ordered Cd₀.₅Zn₀.₅Te (I4̄2d) / PBEsol, with HSE06's band energies / product of the hole mobility and the 3/2 power of the relative DOS effective mass: 66 cm2/V·s / μ_h ⊥ c (tetragonal, trigonal or hexagonal): 120 cm2/V·s
β-BeO / PBEsol, with HSE06's band energies / product of the hole mobility and the 3/2 power of the relative DOS effective mass: 540 cm2/V·s / μ_h ⊥ c (tetragonal, trigonal or hexagonal): 100 cm2/V·s
ilmenite-type NbLiO₃ (R3̄) / PBEsol, with HSE06's band energies / product of the hole mobility and the 3/2 power of the relative DOS effective mass: 170 cm2/V·s / μ_h ⊥ c (tetragonal, trigonal or hexagonal): 10 cm2/V·s
CaSnO3 (R-3) / PBEsol, with HSE06's band energies / product of the hole mobility and the 3/2 power of the relative DOS effective mass: 130 cm2/V·s / μ_h ⊥ c (tetragonal, trigonal or hexagonal): 3 cm2/V·s
Al₅As₃Se₃ (Cm), carriers: both / PBEsol, with HSE06's band energies / product of the hole mobility and the 3/2 power of the relative DOS effective mass: 43 cm2/V·s / hole transport lifetime τ_tr: 5 fs / magnitude of the thermoelectric power α for hole doping of 10¹⁸ cm⁻³ within that model: 560 μV K⁻¹ / HSE06 valence-band density-of-states mass: 2.82 m_e / ambipolar electron-hole mobility: 17.4 cm2/V·s
SbSe₂ (C2/m) / PBEsol, with HSE06's band energies (remark: not converged) / product of the hole mobility and the 3/2 power of the relative DOS effective mass: 90 cm2/V·s
MgBeSn2P4 (I-4) / PBEsol, with HSE06's band energies / product of the hole mobility and the 3/2 power of the relative DOS effective mass: 100 cm2/V·s / μ_h ⊥ c (tetragonal, trigonal or hexagonal): 200 cm2/V·s
chalcopyrite BeGeP₂ / PBEsol, with HSE06's band energies / product of the hole mobility and the 3/2 power of the relative DOS effective mass: 210 cm2/V·s / μ_h ⊥ c (tetragonal, trigonal or hexagonal): 440 cm2/V·s
RbNbO3 (P4mm) / PBEsol, with HSE06's band energies / product of the hole mobility and the 3/2 power of the relative DOS effective mass: 35 cm2/V·s / μ_h ⊥ c (tetragonal, trigonal or hexagonal): 7 cm2/V·s
BeZnSe₂ (I4̄2d) / PBEsol, with HSE06's band energies / product of the hole mobility and the 3/2 power of the relative DOS effective mass: 74 cm2/V·s / μ_h ⊥ c (tetragonal, trigonal or hexagonal): 89 cm2/V·s
CaMg2Sb2 (P-3m1) / PBEsol, with HSE06's band energies / product of the hole mobility and the 3/2 power of the relative DOS effective mass: 39 cm2/V·s / μ_h ⊥ c (tetragonal, trigonal or hexagonal): 150 cm2/V·s
ErCsS₂ (R3̄m) / PBEsol, with HSE06's band energies / product of the hole mobility and the 3/2 power of the relative DOS effective mass: 36 cm2/V·s / μ_h ⊥ c (tetragonal, trigonal or hexagonal): 21 cm2/V·s